| formula | space group | system | method | remark | surface formation energy [J m⁻²] |
|---|---|---|---|---|---|
| AlInSi2Sr3(010) surface | Imm2, No. 44 | 7.2 Å slab | LDA | doubtful: it includes the strain energy of another functional's geometry | 1.0 |
| Mo2NbW(100) surface | Immm, No. 71 | 6.3 Å slab | PBEsol | - | 3.7 |
| AlCuPtTi(110) surface | F-43m, No. 216 | 10.8 Å slab | PBEsol | - | 1.9 |
| RuTaV2(110) surface | F-43m, No. 216 | 8.6 Å slab | r2SCAN | - | 2.9 |
| Pt5Sn(010) surface | Cmmm, No. 65 | 11.9 Å slab | r2SCAN | - | 1.9 |
| BrK3O(101) surface | P4/mbm, No. 127 | 10.6 Å slab | r2SCAN+D4 | - | 0.4 |
| Al4PdY5(110) surface | P4/mmm, No. 123 | 7.5 Å slab | r2SCAN+SOC | doubtful: it includes the strain energy of another functional's geometry | 1.2 |
| MnCr2TeO8 | Cmmm | (010) surface, 9.6 Å film | r2SCAN | not the ground state | 0.9 |
| AgS2 | Pa-3 | (001) surface, 12.2 Å film | PBEsol | - | 0.3 |
| inverse trirutile Cr2O6W(100) surface | P4_2/mnm, No. 136 | 6.8 Å slab | MACE-MPA-0 (machine-learned potential) | not the ground state | 1.4 |
| TaW3(100) surface | Immm, No. 71 | 9.5 Å slab | LDA | doubtful: it includes the strain energy of another functional's geometry | 4.6 |
| β-PbO2 | P42/mnm | (001) surface, 3.4 Å film | MACE-MPA-0 (machine-learned potential) | - | 0.7 |
| Ga2LaMgNi2(11-20) surface | P-3m1, No. 164 | 4.2 Å slab | vdW-DF-C09 | doubtful: it includes the strain energy of another functional's geometry | 1.5 |
| N4Ti2VZr(11-20) surface | R-3m, No. 166 | 4.5 Å slab | HSE06 | doubtful: it includes the strain energy of another functional's geometry | 2.7 |
| CuLaSe3Sr(010) surface | P2_1/m, No. 11 | 10.3 Å slab | PBEsol | - | 0.7 |
| Ga6Sr(101) surface | P4/nbm, No. 125 | 9.5 Å slab | HISS | doubtful: it includes the strain energy of another functional's geometry | 0.9 |